Computed values

- B8P2As2BiSb3 (Pm): mBEEF (remark: doubtful: it includes the strain energy of another functional's geometry) E_form 0.2 eV/atom
- Cs2NiP2S6 (P21/c), neutral sulfur-on-phosphorus antisite, 44-atom cell: DFT (r2SCAN) total spin magnetic moment of the cell 7 Bohr magnetons, largest local magnetic moment (spin contribution) 1.454 Bohr magnetons